First-principles data

Ta4CP2N [P-3m1], with the lattice vectors of V4CP2N
functional: vdW-DF3-opt2
density of states within about 0.2 eV of the Fermi level: 0.380 states/eV per atom

CaSr2O3 [P-3m1], (0001) in-plane biaxial strain of +1%
functional: r2SCAN meta-GGA
strain normal to the (0001) plane: -0.645 %

GaAl2N2P [I-4m2]
functional: DFT (PBEsol)
density of states within about 0.2 eV of the Fermi level: 0.070 states/eV per atom
shear modulus (Hill average): 67.38 GPa
Young's modulus (Hill average): 174.5 GPa
elastic constant C11: 242.5 GPa
elastic constant C12: 64.69 GPa
elastic constant C13: 119.1 GPa

IrMoGe [F-43m], with the lattice vectors of TiIrGe
functional: r2SCAN meta-GGA
phonon-limited resistivity at 300 K: 34.2 μΩ cm

cobalt zirconium hexafluoride (CoZrF6) [R-3]
functional: DFT-LDA
remark: doubtful: it includes the strain energy of another functional's geometry
formation energy: -3.09 eV/atom

ordered Cd0.4Zn0.6S0.8Se0.2 [R3m]
functional: PET-OMAD-S (machine-learned potential)
remark: without LO-TO splitting
highest zone-center phonon frequency: 335 cm-1

Zr2Hg3Cs2S8 [P-1]
functional: MACE-MPA-0 (machine-learned potential)
formation energy: -0.91 eV/atom

PdBaH2 [R-3m]
functional: PET-OMat-S (machine-learned potential)
bulk modulus: 28 GPa

calcium trisulfide (CaS3) [Aea2], (001) in-plane biaxial strain of -0.75%
functional: r2SCAN meta-GGA
lowest optical phonon at the zone centre (negative if imaginary): -34.12 cm⁻¹

GeBi2Te4 [R-3m], -1.5% strain applied along the [0001] axis
functional: DD-PBE0+SOC
remark: doubtful: the gap is so narrow that the bands may be crossed or inverted
calculated smallest direct gap: 0.099 eV
measured: unstrained GeBi2Te4 (R-3m): band gap = 0.23 eV

MgCd2Zn2S5 [Imm2], -1% biaxial strain in the (001) plane
functional: HSE06 hybrid DFT
lowest optical phonon at the zone centre (negative if imaginary): 45.69 cm⁻¹

Cr2TiSiC4 [P3m1]
functional: RPA@r2SCAN
formation energy: 0.22 eV/atom

fergusonite lutetium orthotantalate [C2/c], (001) in-plane biaxial strain of -1.6%
functional: PET-MAD-S 1.6 (machine-learned potential)
energy relative to the unstrained cell: 5.332 meV/atom
mean in-plane stress, positive in tension: -4.629 GPa

AlGa2B3N2P4 [Cm]
functional: PET-OMAD-S (machine-learned potential)
volume: 13.0 Å³/atom

VZrTa2N4 [P4mm]
functional: r2SCAN meta-GGA
remark: not the ground state; doubtful
density: 10.96 g/cm³
mean distance to the nearest neighbour: 2.153 Å
lattice constant a: 3.075 Å
lattice constant c: 8.971 Å
mean distance from the Zr site to its 6 nearest neighbours: 2.222 Å

ZnPt2Sc [Fmmm]
functional: MACE-MPA-0 (machine-learned potential)
volume: 16.1 Å³/atom